Computed values

Task: estimate the PBEsol result for orthorhombic Sc1 Zr7 [Immm] (remark: without LO-TO splitting).
Answer: highest zone-center phonon 179 cm⁻¹

Task: estimate the r²SCAN+rVV10 result for an ultrathin sheet of trigonal I2 La2 Pb1 [P3̄m1] (3-layer stack).
Answer: calculated smallest direct gap 0.581 eV